DFT results

RPBE ΔSCF on r2SCAN+rVV10 geometries predicts that a surface Ir atom (bonded to 9 Ir, and to Cu of the adsorbate; level with the adsorbate-free surface's top heavy atom; one of 3 alike) beside the adsorbed product of the step Cu(acac)2 → Cu(acac)* + acac* on uncovered (111) face of iridium (surface coverage 0.98 nm⁻²) (remark: its lab check passed, but had no case like this; the product may have lower forms) has a binding energy of the Ir 4f7/2 photoemission line (zero at the Fermi level, calibrated using one measured line) of 60.37 eV and a ΔEB(Ir 4f7/2) relative to the substrate line of -0.44 eV.